First-principles data

According to DD-PBE0 on HSE06 geometries, a pair made of N incorporated on the As sublattice and a Ga vacancy in zinc-blende GaAs (charge -2, spin 1/2, about C1 symmetry, nucleus: As with 3 Ga at 2.44 to 2.47 Å, with the most spin) has an eQV_zz/h at the ⁷⁵As nucleus of 45.2 MHz and a spin density integrated over the atom's Voronoi cell of 0.266 electrons.